A vacancy of Si next to a vacancy of Si in diamond cubic Si in Fd-3m (charge +1, spin 1/2, about C2h symmetry, nucleus: Si with 3 Si at 2.33 to 2.34 Å, with the most spin, mean of 2 alike) was studied in hybrid DFT (HSE06) (remark: the ground state is unsure; not the lowest state that a search found; the isotropic part lacks core polarization), where its ²⁹Si isotropic hyperfine coupling constant equals -186 MHz and its axial spin-dipolar term b of the ²⁹Si A-tensor (A∥ = a_iso + 2b) equals -35.8 MHz.